Computed values

When a (100)-oriented film of CuAsSe2 (roughly 8 angstroms thick, using the ordered phase's crystallographic axes, outermost arsenic atoms replaced by phosphorus) is calculated with LDA, the ionization potential is 5.34 eV.